According to DFT-LDA, a bilayer of WSiGeN4 (N-Si-N-W-N-Ge-N from the bottom) in AbBcBbA BaAcAaB stacking (sites lettered from the bottom, anions in capitals) (remark: not checked against measurements) has a valence-band maximum (VBM) vs. vacuum above the slab of -5.670 eV and a conduction band minimum relative to the top vacuum level of -4.619 eV.
At the LDA on r²SCAN+rVV10 geometries level, a free-standing (1̄11) slab of monoclinic (P21/c) Hf₀.₅Zr₀.₅O₂ with 6 cation layers (Hf and Zr in alternate planes, with 2 H2O taken up on each face, doped with 1 Sr for Hf and 1 O vacancy per 44 Å² cell, dopants in the outermost cation layer at the face with the higher vacuum level before doping) (remark: not checked against measurements; sensitive to the arrangement of H) shows a ΔE_vac(doped) − ΔE_vac(undoped), both taken as the originally higher-E_vac face minus the originally lower one of -0.74 eV.
At the DFT (PBEsol) level, the band of the C-C stretch of CH3 bonded to C (mixed with the skeletal bend at SiH2 bonded to N and O; bend of OH bonded to Ga and In; the 3rd highest in wavenumber of 3 such; one mode per cell) at the reacting site before the step O-H* + O-SiH2(NHtBu)* → (O)2SiH2* + tBuNH2 (earlier: SiH2(NHtBu)2 binds at O-H and loses NHtBu as tBuNH2) on a-InGaZnO₄ (6.9 OH/nm²) (in-plane cell area of 1.2 nm²) (remark: one small patch, and a learned potential made the glass) shows a bond length averaged over the stretching bonds of 1.527 Å.
At the hybrid DFT (HSE06) level, a Rh-for-Si substitution in 4H-SiC (4H polytype, charge 0, spin 1/2, on the hexagonal site of Si, about Cs symmetry, nucleus: C with 3 Si at 1.86 to 1.89 Å and 1 Rh at 1.98 Å, 1.98 Å from the atom with the most spin) shows a ¹³C isotropic hyperfine parameter a_iso of 1.01 MHz, a ¹³C anisotropic hyperfine parameter b (A∥ = a + 2b) of 5.86 MHz, a local spin population from Voronoi analysis of 0.057 electrons, a site-projected net spin of s character (PAW sphere) of 0.001 electrons and a p-projected spin magnetization within the atom's PAW sphere of 0.022 electrons.
At the PW6B95-D3(BJ)//ωB97X-D3(BJ) level, the gas-phase ligand-exchange reaction SiHCl₂CH₂CH₃ + Zn(C₂H₅)₂ → SiCl₂(CH₂CH₃)₂ + ZnH(C₂H₅) (remark: not checked against measurements) shows an activation enthalpy ΔH‡ at 298 K for the singlet pathway from isolated reactants of 100.2 kJ/mol.
At the optB86b-vdW on r²SCAN geometries level, an Au-for-P substitution in hexagonal MoP in P6̄m2, no. 187 (remark: not checked against measurements) shows a solution energy of Au relative to bulk Au and bulk P of 3.42 eV.
According to r²SCAN with semicore states, an O atom (bonded to 1 In, 2 Ga and 1 Zn at 1.84 to 2.23 Å) in a-InGaZnO (In:Ga:Zn = 1:4:1) (defect-free quenched configuration #4) (remark: such values missed their lab check; a learned potential made the glass) has a ¹⁷O quadrupole coupling constant (C_Q) of 2.46 MHz.
At the RPBE level, B diffusion along the coincidence interface of Rh(111) with N-terminated wurtzite AlN(000-1) (4:3 coincidence cell, rotation angle 30°, AlN strained by -0.1% and -0.1%) (remark: the same calculation in r2SCAN missed its lab check; an idealized interface) shows a total activation energy for diffusion along [1̄01] of 1.36 eV, a total activation energy for diffusion along [12̄1] of 1.36 eV, a change in diffusion activation energy from bulk to boundary (direction of lowest activation energy) of -0.68 eV and an activation energy in the easiest direction minus the bulk value, plus the segregation energy of -1.03 eV.
At the hybrid DFT (HSE06) level, V_O defect in the interface region of a-ZrO₂ on a-Al₂O₃ (5.2 Å from interface 1 in a-Al₂O₃, coordinated by 3 Al) (remark: one site in one model; a metastable level; this method missed its lab check) shows an E(+1/0) − EV, with EV of amorphous ZrO₂ of 2.37 eV, an EC − Et (+1/0, a-ZrO₂) of 2.69 eV, an E(+1/0) − EV, with EV of amorphous Al₂O₃ of 2.24 eV and an EC − Et (+1/0, a-Al₂O₃) of 3.20 eV.
According to HSE06 on r²SCAN geometries, Fd-3m Si with [S_Si] = 1.5×10²¹ cm⁻³ (3.12% of lattice sites) (without spin-orbit coupling, periodic arrangement of neutral dopant atoms, undoped bulk r2SCAN cell dimensions) (remark: not checked against measurements; its carriers are neither clearly free nor bound) has a VBM shift upon doping, with host-core alignment of -0.188 eV, a remaining spectral weight at the top of the valence band of 92 % and a S share of the VB edge of 2.8 %.
According to r²SCAN-D4/SMD//B3LYP-D4 with 12 explicit outer waters, [Co(H₂O)₆]²⁺ + C₆H₈N₃O₂⁻ = [Co(C₆H₈N₃O₂)(H₂O)₃]⁺ + 3 H₂O (aqueous) (ligand, in any protonation state: L-histidinate) (remark: the same calculation in ωB97M-V/SMD missed its lab check; the method's mean absolute error on like measurements is 2.9 log units) has a binding constant expressed as log10 K at 25 °C of 12.4.
At the BEEF-vdW on rescaled rev-vdW-DF2 geometries level, oxygen interstitial in the subsurface region of IrSi(011) (Si-terminated) (lattice axes b < a < c, O coverage 10.2 nm⁻² (8 atoms per cell), most weakly bound adatom in its most stable site up to 2.15 Å deep, other adatoms remaining on the surface) (remark: the same calculation in rev-vdW-DF2 missed its lab check on pure metals; the layer reconstructs the surface, and other reconstructions may be lower; a whole plane shifted sideways, so it may depend on the slab's size) shows an energy difference ΔE with respect to O at the surface adsorption site of 1.12 eV.
At the LAK ΔSCF on r²SCAN geometries level, an O atom (neighbours Zn at 1.96 Å (which has 4 O), In at 2.06 Å (5 O), In at 2.09 Å (6 O); 2.58 Å from the defect) at an O vacancy with two H 4.3 Å away (charge 0; as two H on metals; the missing O was bonded to 4 In; the metals nearest to the vacant site are In at 2.2 Å, In at 2.7 Å, In at 2.7 Å, In at 2.9 Å and Zn at 3.0 Å) in a-InZnO (In:Zn = 1:2) (remark: not checked against measurements; a learned potential made the glass; includes a lasting rearrangement of the glass) shows an O 1s core-level binding energy shift relative to the O average in the defect-free film of -0.15 eV.
At the RPBE on r²SCAN geometries level, an Ir-for-Al substitution in cubic NiAl in Pm3̄m, no. 221 (remark: not checked against measurements) shows a solution energy of Ir relative to bulk Ir and bulk Al of 1.37 eV.
At the binary-encounter-Bethe (BEB) theory on G0W0 levels//ωB97X-D3(BJ) level, gaseous Al(SiCl3)Cl2 (name: dichloro(trichlorosilyl)aluminium) (remark: not checked against measurements) shows an electron energy at which the ionization cross section peaks of 67 eV.
According to rev-vdW-DF2, an ordered monolayer of the thiol C10H5F17S (R-SH → RS* + H*, R = 1H,1H,2H,2H-perfluorodecyl, H* on a surface anion) on pristine (101̄0) face of GaN (packing density 2.03 molecules/nm², 1 per supercell) (remark: this kind of calculation missed its lab check) has a coating thickness t (highest atom of the surface before coating to highest atom of the monolayer, H ignored) of 9.1 Å.
According to LAK on r²SCAN geometries, an O atom (bonded to 3 In and 1 Zn at 1.99 to 2.22 Å) in a-InZnO (In:Zn = 5:1) (defect-free quenched configuration #5) (remark: such values missed their lab check; a learned potential made the glass) has a ¹⁷O quadrupole coupling constant (C_Q) of -1.01 MHz.
According to HSE06 ΔSCF on r²SCAN+rVV10 geometries, a surface Mg atom (bonded to 5 O, and to O of the adsorbate; level with the adsorbate-free surface's top heavy atom; one of 3 alike) beside intact adsorbed Mo(CO)6 on bare, unpassivated (100) MgO (coverage 0.71 × 10¹⁴ cm⁻²) (remark: its lab check passed, but had no case like this; a bond of the surface opens) has a XPS chemical shift of Mg 2p3/2 from the substrate component of 0.71 eV.
At the DFT (r2SCAN) level, an Er-for-Ta substitution in orthorhombic Ta₃N₅ in Cmcm, no. 63 (Wyckoff position 4c, coordinated by 6 N at an average distance of 2.08 Å) shows a number of unpaired non-4f electrons (q = +3) of 1 and a number of unpaired non-4f electrons (q = +2) of 0.0.
At the PBE0-D3(BJ) on r²SCAN+rVV10 geometries level, the reaction La-O + HCl → La-Cl + H-O of one molecule with one La-O bond in amorphous La₂O₃ network (one typical site with d(La–O) = 2.41 Å, CN(attacked La) = 6 O, CN(leaving O) = 4 La, ∠La–O–La = 95°, 98° and 110° to this bond) (remark: a learned potential made the glass) shows a calculated supercell bandgap at the Γ point prior to insertion of the molecule of 5.65 eV.
At the r²SCAN-D4/SMD//B3LYP-D4 level, Si–O bond scission by water in the low-k SiOCH cluster model Si(CH₃)(OH)₂–OSiH₃ under aqueous conditions (associative pathway in pure water, 2 extra explicit H2O) (remark: this method missed its lab check; in ωB97M-V/SMD it lies below a neighboring minimum, so is no barrier from that side) shows a Gibbs energy ΔG of transition state 2 (transfer of hydrogen) relative to the infinitely separated reactants at 25 °C of 93.7 kJ/mol.
At the DFT (r2SCAN) level, an In atom (neighbours O at 2.05, 2.09, 2.11 and 2.11 Å; nearest metal Ga at 3.18 Å; 4.82 Å from the defect) at an O vacancy holding one H (charge 0; as H on metal; the missing O was bonded to 1 In and 2 Ga; nearest metals Ga at 1.8 Å, In at 2.2 Å, Ga at 2.3 Å, Ga at 3.3 Å and Ga at 3.7 Å) in amorphous In-Ga oxide (In:Ga = 1:2) (remark: not checked against measurements; a learned potential made the glass; this method's Ga and In couplings were 30 to 70% too small in two measured radicals; the isotropic part lacks core polarization; this form is never the stable one in HSE06) shows an isotropic hyperfine constant A_iso of ¹¹⁵In of 94.0 MHz, a weakest principal hyperfine coupling to the indium-115 nucleus of 80.0 MHz, a ¹¹⁵In hyperfine interaction along the principal axis of second-strongest coupling of 83.0 MHz and a principal ¹¹⁵In hyperfine coupling constant of greatest magnitude of 119 MHz.
According to DFT (r2SCAN), Ag diffusing by the vacancy mechanism in tetragonal Ru₂Al₃ in I4/mmm, no. 139 (occupying the Al lattice site, associated with a missing Al atom) (remark: not checked against measurements) has a binding energy of the solute–vacancy pair (positive values mean binding) of 0.24 eV.
At the r²SCAN with HSE06 band edges level, an Ag-for-In substitution in cubic InAl₃P₄ in P4̄3m, no. 215 (chemically ordered alloy, growth conditions giving the lowest formation energy, Δμ(Ag) = 0 eV, Δμ(In) = -0.68 eV with respect to elemental Ag and In) (remark: the defect may not keep this charge in a larger cell; not checked against measurements) shows an E_form at the VBM (q = +2) of 2.52 eV.